Computed values

Task: estimate the ωB97M-V//ωB97X-D3(BJ) result for the gas-phase reaction GeFI2⁻ → GeFI + I⁻ (remark: not checked against measurements).
Answer: dissociation energy at 0 K 1.62 eV

Q: What does RPBE//rev-vdW-DF2 give for the decomposition of surface-bound CH2NHC to surface-bound CHNHC and hydrogen adatom on Ir(111) (remark: not checked against measurements)?
A: The reaction energy (each species adsorbed separately) is 0.05 eV.